Calculated properties

Crystal	Symmetry	Theory	Intensity reflection coefficient at 450 nm [%]	Intensity reflection coefficient at 550 nm [%]	Intensity reflection coefficient at 633 nm [%]	Intensity reflection coefficient at 650 nm [%]
NbCoB<sub>4</sub>	P6/mmm	DFT (r2SCAN)	54	51	55	55
CaLa<sub>2</sub>Pd<sub>2</sub>	P4/mbm	DFT (r2SCAN)	46	53	52	53
Mg<sub>2</sub>Ir<sub>5</sub>B<sub>2</sub>P	P4/mbm	DFT (r2SCAN)	47	46	45	45
Ga<sub>3</sub>AsTe<sub>3</sub>	Cm	r2SCAN+rVV10	39	38	36	35